At the transition-state theory on optB88-vdW//r²SCAN+rVV10 level, tetrakis(dimethylamido)hafnium adsorbed on a full inhibitor layer of trimethoxy(propyl)silane (bound by Si(nPr)(OMe)3 → SiC5H13O2* + CH3O*; 1.7 per nm²) on bare TiN(100) (1.78 nm² cell, gas at 10 Pa) (remark: not checked against measurements; its electronic state is in doubt; with estimated vibrations) shows a log10 θeq of the intact molecule at 250 °C, neglecting reactions of -7.7.

At the transition-state theory on HSE06-D3(BJ)//r²SCAN+rVV10 level, bis(ethylcyclopentadienyl)ruthenium adsorbed on a full inhibitor layer of ethanol (bound by EtOH + OH* → C2H5O* + H2O; 5.9 per nm²), less one molecule per cell, on amorphous HfO2 with 6.7 OH per 100 Å² of surface (surface cell area 1.19 nm², p = 10 Pa) (remark: not checked against measurements; one patch of a glass that a learned potential made; with estimated vibrations) shows a log10 θeq of the intact molecule at 250 °C, neglecting reactions of -5.8.

According to transition-state theory on optB88-vdW//r²SCAN+rVV10, bis(2,4-dimethylpentadienyl)ruthenium adsorbed on a full inhibitor layer of acetylacetone (enol) (bound by Hacac → C5H7O2* + ½ H2; 2.5 per nm²) on pristine Ru(0001) (surface cell area 1.57 nm², p = 10 Pa) (remark: not checked against measurements; with estimated vibrations) has a log10 θeq of the intact molecule at 250 °C, neglecting reactions of -6.2.

According to transition-state theory on HSE06-D3(BJ)//r²SCAN+rVV10, (cyclopentadienyl)tris(dimethylamido)hafnium adsorbed on a full inhibitor layer of (dimethylamino)trimethylsilane (bound by SiMe3(NMe2) + H* → SiC3H9* + C2H7N; 2.8 per nm²) on amorphous SiO2 with 4.1 OH per nm² (1.45 nm² cell, gas at 10 Pa) (remark: not checked against measurements; one patch of a glass that a learned potential made; the slab has a lower form; with estimated vibrations) has a log10 θeq of the intact molecule at 250 °C, neglecting reactions of -9.6.

According to transition-state theory on r²SCAN+rVV10, Si2Cl6 adsorbed on pristine W(110) (surface cell area 1.13 nm², p = 10 Pa) (remark: a lower, reacted state exists) has a log10 θeq of the intact molecule at 250 °C, neglecting reactions of -5.5.

According to transition-state theory on optB88-vdW//r²SCAN+rVV10, MoO2Cl2 adsorbed on a full inhibitor layer of butanethiol (bound by BuSH + OH* → C4H9S* + H2O; 2.7 per nm²), less one molecule per cell, on amorphous TiO2 with 4.1 OH per nm² (1.46 nm² cell, gas at 10 Pa) (remark: not checked against measurements; one patch of a glass that a learned potential made; with estimated vibrations) has a log10 θeq of the intact molecule at 400 °C, neglecting reactions of -3.0.

According to transition-state theory on optB88-vdW//r²SCAN+rVV10, RuO4 adsorbed on a full inhibitor layer of acetic acid (bound by AcOH → C2H3O2* + ½ H2; 6.7 per nm²), less one molecule per cell, on bare Cu(111) (1.48 nm² cell, gas at 10 Pa) (remark: not checked against measurements; the inhibitors move aside, over an unknown barrier; with estimated vibrations) has a log10 θeq of the intact molecule at 250 °C, neglecting reactions of 0.0.

At the transition-state theory on rev-vdW-DF2//r²SCAN+rVV10 level, HfCl4 adsorbed on a-Si3N4 with 4.3 F/nm² and 4.3 NH/nm² (surface cell area 1.16 nm², p = 10 Pa) (remark: not checked against measurements; one patch of a glass that a learned potential made; the slab has a lower form) shows a log10 θeq of the intact molecule at 250 °C, neglecting reactions of -6.1.

According to transition-state theory on ωB97M-V//r²SCAN+rVV10, bis(ethylcyclopentadienyl)ruthenium adsorbed on a full inhibitor layer of ethanol (bound by EtOH + OH* → C2H5O* + H2O; 5.4 per nm²), less one molecule per cell, on amorphous Al2O3 with 7.2 OH per nm² (1.11 nm² cell, gas at 10 Pa) (remark: not checked against measurements; one patch of a glass that a learned potential made; the slab has a lower form; with estimated vibrations) has a log10 θeq of the intact molecule at 250 °C, neglecting reactions of -5.7.

At the transition-state theory on rev-vdW-DF2//r²SCAN+rVV10 level, butanal adsorbed on pristine Co(0001) (surface cell area 0.84 nm², p = 10 Pa) (remark: this method missed its lab check on desorption) shows a log10 θeq of the intact molecule at 250 °C, neglecting reactions of -4.5.

At the transition-state theory on rev-vdW-DF2//r²SCAN+rVV10 level, tetrakis(tert-butoxo)hafnium adsorbed on pristine Pt(111) (surface cell area 1.67 nm², p = 10 Pa) (remark: this method missed its lab check on desorption; its electronic state is in doubt) shows a log10 θeq of the intact molecule at 250 °C, neglecting reactions of -0.1.

At the transition-state theory on optB88-vdW//r²SCAN+rVV10 level, bis(ethylbenzene)molybdenum adsorbed on a full inhibitor layer of acetylacetone (enol) (bound by Hacac → C5H7O2* + ½ H2; 3.3 per nm²), less one molecule per cell, on pristine Mo(110) (surface cell area 1.54 nm², p = 10 Pa) (remark: not checked against measurements; with estimated vibrations) shows a log10 θeq of the intact molecule at 250 °C, neglecting reactions of -4.8.

At the transition-state theory on rev-vdW-DF2//r²SCAN+rVV10 level, bis(ethylcyclopentadienyl)ruthenium adsorbed on a full inhibitor layer of (dimethylamino)trimethylsilane (bound by SiMe3(NMe2) + H* → SiC3H9* + C2H7N; 3.9 per nm²), less one molecule per cell, on amorphous Ta2O5 with 4.7 OH per nm² (1.27 nm² cell, gas at 10 Pa) (remark: not checked against measurements; crowded by its periodic images; one patch of a glass that a learned potential made; the slab has a lower form; with estimated vibrations) shows a log10 θeq of the intact molecule at 250 °C, neglecting reactions of -8.4.